{"formula": "(101) surface of α-cristobalite SiO2 with 4.9 Q³ silanols/nm²", "case": "band of the Si-O stretch of OH bonded to Hf and Si (one mode per cell) at the reacting site after the step O-HfI3* + H2S → O-HfI2(SH)* + HI (earlier: HfI4 binds at O-H and loses I as HI), 1.6 nm² surface cell", "xc": "DFT (PBEsol)", "remark": "such values missed their lab check in r2SCAN+rVV10; the product may have lower forms", "harmonic normal-mode frequency [cm⁻¹]": 794}